Computed values

(101) surface of α-cristobalite SiO2 with 4.9 F/nm², ligand transfer F* + GaCl3 → Cl* + GaFCl2, which hands Cl to a top Si atom (originally bonded to 3 O and 1 F), cell area 1.63 nm² / transition-state theory on RPBE//r2SCAN+rVV10 (remark: r2SCAN+rVV10 missed its lab check on barriers; a higher saddle may lie on the way) / log10 of the reaction rate per free site (s⁻¹) from the gas at 1 Torr and 150 °C: -17.8 / log10 of the reaction rate per free site (s⁻¹) from the gas at 1 Torr and 250 °C: -14.2 / log10 of the reaction rate per free site (s⁻¹) from the gas at 1 Torr and 350 °C: -11.8